Formula & Symmetry & Functional & Result & experiment \\
\hline
NbNi$_6$Al & P$\bar{6}$m2, no. 187 & r²SCAN & unscreened plasma energy of free electrons 1.88 eV; least unscreened plasma energy over polarisations 1.70 eV; lowest plasmon 16.31 eV; plasmonic quality −ε1/ε2 at 633 nm 0.02; sunlight absorbed by an opaque piece 37 %; daylight through a 10 nm film 13 % & - \\
Sr$_2$RhPdBi$_4$ & Amm2, no. 38 & r2SCAN+rVV10 & nearest neighbours (Rh–Bi) 2.62 Å; nearest neighbours (Pd–Bi) 2.66 Å; nearest neighbours (Sr–Bi) 3.57 Å & - \\
ZrI$_4$ (zirconium tetraiodide) & C2/c, no. 15 & r2SCAN+rVV10 shifted to the HSE06 gap & theoretical onset above band gap 0.13 eV; onset of direct absorption at 10 per μm 2.88 eV; direct absorption at 589 nm 0.00 per μm; efficiency of an ideal solar cell 0.5 μm thick by direct absorption 8.9 % & - \\
Ru$_2$ZrIn & P4/mmm, no. 123 & r²SCAN & mean interband ε2 from 800 to 2500 nm 15 & - \\
NbO$_2$ (niobium dioxide) & P2$_1$/c, no. 14 & r²SCAN & shear modulus 87.2 GPa; Young's modulus 232 GPa; Poisson ratio 0.33; density 5.90 g/cm³; universal anisotropy index 0.30; bulk over shear modulus 2.63 & NbO2 (tetragonal, I41/a): shear modulus = 97.7 GPa (298 K, Hill average from single-crystal constants, ultrasonic pulse), Poisson's ratio = 0.318 (298 K, Hill average from single-crystal constants, ultrasonic pulse), density = 5.9 g/cm³ (theoretical density) \\
Rh$_5$Ga$_2$Ge & Pbam, no. 55 & r²SCAN & states at the Fermi level 0.45 per eV per atom & - \\
La$_3$Mg$_3$Au$_2$In & P$\bar{6}$2m, no. 189 & r²SCAN & formation energy -0.6 eV/atom & - \\
EuBi3O4Cl4 & Pmm2 & r2SCAN+rVV10 shifted to the HSE06 gap & refractive index at 589 nm (along a) 2.59; refractive index at 589 nm (along b) 2.49; refractive index at 589 nm (along c) 2.30 & - \\
LuPaO$_4$ & P4/mmm, no. 123 & r2SCAN shifted to the HSE06 gap & onset of direct absorption at 1 per μm 4.77 eV; theoretical onset above band gap 0.82 eV; onset of direct absorption at 10 per μm 5.23 eV; direct absorption at 589 nm 0.00 per μm; efficiency of an ideal solar cell 0.5 μm thick by direct absorption 0.0 % & - \\
RaLaCuS$_3$ & Cmcm, no. 63 & r2SCAN + spin-orbit coupling & valence spin splitting 0.00 meV; valence spin splitting coefficient α 0.00 eV Å; conduction spin splitting 0.00 meV; conduction spin splitting coefficient α 0.00 eV Å & - \\
Ni$_2$PdCuN & P4/mmm, no. 123 & r²SCAN & nearest neighbours (Ni–N) 1.87 Å; nearest neighbours (Cu–N) 1.95 Å; nearest neighbours (Pd–Cu) 2.64 Å & - \\
C$_{14}$H$_8$F$_{16}$I$_2$N$_2$ & P$\bar{1}$, no. 2 & r2SCAN+rVV10 & mean Bader charge (C) 0.88 e; mean Bader charge (H) 0.06 e; mean Bader charge (N) -1.34 e; mean Bader charge (I) 0.22 e; mean Bader charge (F) -0.66 e & - \\